Mg2ZnO3 in P-3m1 by LDA => lowest ω_opt(Γ) (< 0 if imaginary) 148.5 1/cm, relative permittivity εr (electronic contribution, averaged over directions) 3.623, n_avg (long-wavelength limit, mean over directions) 1.903, refractive index difference ne − no -0.021
cubic RbLiSe (rubidium lithium selenide) in F-43m by SevenNet-l3i5 (machine-learned potential) => lowest ω_opt(Γ) (< 0 if imaginary) 102.7 1/cm